wurtzite GaN [P63mc, hexagonal], pair made of a substitutional arsenic impurity at the nitrogen site and a vacancy on the nitrogen sublattice (AsN–VN), charge 0, spin 1/2, about Cs symmetry, nucleus: Ga with 4 N at 1.94 to 1.95 Å, 3.2 Å from the atom with the most spin, mean of 2 alike
functional: PBEsol on HSE06 geometries
remark: the isotropic part lacks core polarization
gallium-69 contact hyperfine constant: 54.2 MHz
axial hyperfine coupling constant b of ⁶⁹Ga (with A∥ = a + 2b): 2.21 MHz